DFT results

With DFT-r2SCAN, we obtain for Cr (Im-3m) (no spin) a heat of formation of 0.3 eV per atom.
Calculations on Li2SrO (#129) with DFT-r2SCAN yield a heat of formation of -1.5 eV per atom.
Calculations on Sn4Si2TeSeS6 (#1) with r2SCAN+rVV10 yield a heat of formation of -0.5 eV per atom.
Calculations on Mo4P3Te2 (#160) with r2SCAN+D4 yield a heat of formation of -0.6 eV per atom.
With r2SCAN+rVV10, we obtain for CaMgP8 (#20) a heat of formation of -0.5 eV per atom.
Calculations on ordered In0.875Al0.125P (#216) with r2SCAN+rVV10 yield a heat of formation of -0.4 eV per atom.
Calculations on ZnBe4Te5 (#119) with DFT-r2SCAN yield a heat of formation of -0.5 eV per atom.
Calculations on MgCuAs (#120) with DFT-r2SCAN yield a heat of formation of -0.4 eV per atom.
With r2SCAN+rVV10, we obtain for Au2SbAsTe2 (Cc) a heat of formation of -0.1 eV per atom.
With r2SCAN+rVV10, we obtain for La4Mg2P3S2 (#164) a heat of formation of -1.8 eV per atom.
With DFT-PBEsol, we obtain for Mo2BC (#63) a heat of formation of -0.3 eV per atom.
Calculations on Li7Si2 (#164) with DFT-r2SCAN yield a heat of formation of -0.2 eV per atom.